TaNb2BiO10 (Amm2), neutral O vacancy (site 3 of 6), 28-atom cell, from the pure elements by PBE → E_form -0.89 eV
V3Al (Pm-3n), neutral Al vacancy, 32-atom cell, V-rich by optB86b-vdW (remark: doubtful: it includes the strain energy of another functional's geometry) → E_form 3.23 eV
6H-ZnS, neutral V_S (site 2 of 3), supercell of 36 atoms, under zinc-rich conditions by PBE → E_form 1.93 eV
half-Heusler PtTiGe, neutral Ti_Pt, 48-atom supercell, elemental reference states by MACE-MPA-0 (machine-learned potential) → E_form 3.48 eV
TiCo3Al2 (Pmma), neutral Co-on-Al antisite (site 2 of 2), 24-atom cell, from the pure elements by MACE-MPA-0 (machine-learned potential) → E_form 1.70 eV
MoWSe2Te2 (P-6m2, no. 187), neutral V_Te, 24-atom supercell, elemental reference states by vdW-DF-cx (remark: doubtful: it includes the strain energy of another functional's geometry) → E_form 2.41 eV
β-tin Si (I41/amd), neutral O interstitial, 32-atom cell, from the pure elements by PBEsol (remark: doubtful) → E_form -1.92 eV
TiHfPb2O6 (P4mm, no. 99), neutral V_O (next to 1 Ti), 40-atom supercell, elemental reference states by r2SCAN+rVV10 (remark: doubtful: it includes the strain energy of another functional's geometry) → E_form 5.58 eV